First-principles data

r2SCAN gives Si7C [Amm2] (+1.12% shear strain between [100] and [001]) a lowest ω_opt(Γ) (< 0 if imaginary) of 105.4 cm⁻¹. r2SCAN+D3(BJ)-ATM gives Cu2LuYTe4 [No. 10] a calculated Eg of 0.44 eV.